AuAgIn, (001) film, about 9 Å thick, with Sn for the outermost Au; mBEEF (remark: doubtful); density of states within about 0.2 eV of the Fermi level 0.313 states/eV per atom
Ta5NbW6 [Immm], (001) surface, 6.8 Å film; r²SCAN; density of states within about 0.2 eV of the Fermi level 0.885 states/eV per atom
HfNbCN [P3m1], (11-20) surface, 7.8 Å film; DFT-LDA; density of states within about 0.2 eV of the Fermi level 0.558 states/eV per atom
BaCuMg [P4/nmm]; r2SCAN-L; density of states within about 0.2 eV of the Fermi level 0.779 states/eV per atom
Au2Y3Zn3, slab cut parallel to the (010) plane, thickness ≈ 10 Å, indices referred to the ordered cell; HSE; density of states within about 0.2 eV of the Fermi level 0.575 states/eV per atom
CaPd2Zn2 [I4/mmm]; GGA-PBEsol; density of states within about 0.2 eV of the Fermi level 0.324 states/eV per atom
HgTl [Pm-3m]; optB86b-vdW; density of states within about 0.2 eV of the Fermi level 0.523 states/eV per atom; mean Fermi velocity 10.98 10⁵ m/s
TaMo3S4Se4 [Pm], sheet, 1 layer; BEEF-vdW; density of states within about 0.2 eV of the Fermi level 0.324 states/eV per atom